* AgCuCdSiSe4 (I-4): DFT (PBEsol) (remark: without LO-TO splitting) ω_max(Γ) 394 cm^-1
* AgCuMgSnTe4 (I-4): r2SCAN meta-GGA lowest Γ-point phonon frequency excluding acoustic modes (imaginary reported as negative) 37.97 cm^-1
* CaCd5As4 (P-3m1), lattice fixed to that of CaMg5As4: DFT (PBEsol) electronic density of states near the Fermi level (within about 0.2 eV) 0.156 states/eV per atom
* In3Ir2Ag (P4/mmm), on the lattice of Cd3Ir2Ag: DFT (PBEsol) (remark: without LO-TO splitting) ω_max(Γ) 188 cm^-1
* Zr4CN3 (Pmmm): HISS atomic volume 12.1 Å³/atom
* CsIBr6 (R-3m): EV93 harmonic average of the effective mass of holes over crystal directions 1.713 m_0
* InGa2AlP4 (C2/m): DFT-LDA atomic volume 17.2 Å³/atom
* RbCN (Pmmn): DFT (PBEsol) lowest Γ-point phonon frequency excluding acoustic modes (imaginary reported as negative) 38.23 cm^-1, orientationally averaged electronic relative permittivity ε_r,∞ 2.116, long-wavelength refractive index n_∞ averaged over polarisation directions 1.455